Computed values

α-quartz SiO2(10-10) with 7.6 vicinal silanols per nm², surface O atom (bonded to 2 Si; 1.6 Å below the surface's top heavy atom; one of 5 alike) by r²SCAN+rVV10 => O-Si bond length (min) 1.61 angstrom, largest bond length d(O–Si) 1.63 angstrom
low-density amorphous structure of InGaZnO4 at 4.75 grams per cubic centimetre, In atom (neighbours O at 2.02, 2.04, 2.10, 2.17 and 2.39 Å; nearest metal Zn at 2.95 Å; 4.6 Å from the defect) at interstitial H (charge 0; as H on metal; nearest metals In at 1.8 Å, Ga at 3.0 Å, Ga at 3.6 Å, Zn at 3.6 Å and Zn at 4.3 Å) by HSE06 on r²SCAN geometries (remark: a learned potential made the glass; the structure isn't a minimum in HSE06; this form is never the stable one in HSE06) => atomic s spin population ρs in the PAW sphere -0.003 electrons, α minus β p-electron population in the atom's PAW sphere 0.002 electrons, on-site d spin population (PAW sphere) 0.003 electrons